Li on Ga's site next to interstitial F in wurtzite GaN (P63mc) (charge -2, spin 1/2, about Cs symmetry, nucleus: Ga with 4 N at 1.88 to 1.97 Å, 1.88 Å from the atom with the most spin) was studied in PBEsol on HSE06 geometries (remark: the isotropic part lacks core polarization), where its isotropic hyperfine parameter a(⁶⁹Ga) equals -81.8 MHz and its dipolar hyperfine coupling T(⁶⁹Ga) (A∥ = A$_{iso}$ + 2T) equals 2.23 MHz.